CaZnAl3 (I4mm), (101) surface | r²SCAN | surface energy σ: 1.1 J/m2